Computed values

compound & symmetry & functional & result \\
\hline
cadmium hydroxybromide (Cd(OH)Br) & #12 & r2SCAN+rVV10 & energy of formation -1.17 eV per atom \\
cesium dichloroiodide (CsICl$_{2}$) & #166 & HSE06+D3 & net moment 0.00 μB per atom \\